When CsAu5Ga8 in P4/mmm is calculated with r2SCAN+rVV10, the density ρ is 9.28 g cm⁻³, the cohesive energy is 3.36 eV/atom and the total density of states (TDOS) at E_F is 0.283 per eV per atom. We ran r²SCAN on CoScI in F4̄3m, no. 216 and found that its volume is 19 Å3/atom. We ran r2SCAN, with independent particles on Sc₄MgHfOs₄ in P4/m, no. 83 and found that its extinction coefficient κ of the film at a wavelength of 365 nm is 2.78 and its thin-film refractive index (n) at λ = 365 nm is 3.39. When TiPd₅Hg₂ in P4/mmm, no. 123 is calculated with r²SCAN, the incompressibility is 156 GPa. When Hg₄Cd₄PoTe₇ in F4̄3m, no. 216 is calculated with r2SCAN+rVV10, the density ρ is 6.97 g cm⁻³, the energy relative to the most stable decomposition products is 18 meV/atom and the cohesive energy is 2.07 eV/atom. When AlIrSe₃ in R3̄, no. 148 is calculated with HSE, the computed bandgap is 1.8 eV. We ran r²SCAN on Ba₄Pb₂Ti₄SnNb₄O₂₄ in P4̄2m, no. 111 and found that its formation energy from the elements is -2.9 eV/atom. When Na3SnBi2 in P4/mmm is calculated with r2SCAN+rVV10, the polarised reflectance contrast ΔR at 1064 nm is 29 points. We ran r²SCAN on GaRh3O6 in R-3 and found that its shear modulus is 102 GPa and its tensile modulus is 268 GPa. We ran r2SCAN, with independent particles on BaMgSi in P4/nmm and found that its extinction coefficient κ of the film at a wavelength of 365 nm is 2.95 and its thin-film refractive index (n) at λ = 365 nm is 2.78. As measured, MgSnO3 (phase not stated) has an optical gap of 3.38 eV (film, direct allowed, spray-deposited from 1:1 Mg:Sn solution, annealed at 500 C, Tauc plot). When ilmenite magnesium metastannate is calculated with DD-RSH-CAM with spin-orbit coupling, the computed bandgap is 6.0 eV. We ran GGA-PBEsol on Ni₅CoS₄ in C2, no. 5 and found that its shear modulus is 60 GPa and its tensile modulus is 160 GPa. When AlGeTe in R3̄m, no. 166 is calculated with HSE, the computed direct gap E_g^dir is 1.26 eV. When Mg₂SiTe₄ in I4̄, no. 82 is calculated with r²SCAN, the volume is 33 Å3/atom. When Nd₃ON₂ in P3̄m1, no. 164 is calculated with r²SCAN, the shear modulus is 27 GPa and the tensile modulus is 74 GPa. We ran Boltzmann equation in PET-MAD, on a structure that the potential relaxed and DFT didn't on tetragonal zinc fluoride (temperature: 300) and found that its κ_C/(κ_P + κ_C) at room temperature (phonon BTE, ML potential) is 5.49 %, its relative contribution of four-phonon processes to the scattering of heat-carrying modes at room temperature, from the Boltzmann transport equation with a machine-learned potential is 12.1 %, its phonon MFP at 50% of cumulative κ_L at room temperature from the Boltzmann transport equation with an MLIP is 10.5 nm, its a-axis lattice thermal conductivity at room temperature (BTE, machine-learned potential) is 6.54 W/mK, its κ_lat along the b axis at room temperature from the phonon Boltzmann equation with a machine-learned potential is 6.54 W/mK and its lattice thermal conductivity along [001] at room temperature obtained by solving the BTE with MLIP force constants is 8.77 W/mK. We ran r²SCAN on ZnNi₃O₇ in R3̄, no. 148 and found that its incompressibility is 122 GPa. We ran r2SCAN+rVV10 on HgInGaTe4 in P212121 and found that its formation energy from the elements is -0.4 eV/atom. When Pb₇Bi₄Te₁₃ in P1̄, no. 2 (temperature: 300) is calculated with Boltzmann equation in r2SCAN+rVV10, the directionally averaged lattice thermal conductivity κ_L at room temperature from the r2SCAN phonon BTE is 0.65 W/mK, the smallest principal value of the lattice thermal conductivity tensor at room temperature from the Boltzmann transport equation with r²SCAN is 0.59 W/mK, the κ_L anisotropy (max/min) at room temperature from the r²SCAN phonon BTE is 1.25, the r2SCAN BTE mode-averaged phonon linewidth normalized by frequency at room temperature is 5.05 % and the wave-like tunneling fraction of the lattice thermal conductivity at room temperature from the Boltzmann transport equation with r2SCAN is 36.67 %. We ran r2SCAN+rVV10 on (NO)(AsF6) in Pa-3 and found that its incompressibility is 28 GPa. We ran HSE on HfZr₇O₁₂S₄ in P2₁, no. 4 and found that its computed bandgap is 2.0 eV. When MoNOF₇ in Cm, no. 8 is calculated with r2SCAN+rVV10, the formation energy from the elements is -2.0 eV/atom. When cadmium germanium phosphide chalcopyrite is calculated with G0W0@r2SCAN (with r2SCAN's spin-orbit coupling added), the computed E_g^dir (G0W0+SOC) is 1.65 eV and the computed difference between the direct and fundamental band gaps (G0W0+SOC) is 0.00 eV. When Nb2CH in P3m1 is calculated with r²SCAN, the total magnetic moment per atom is 0.0 μ_B/atom.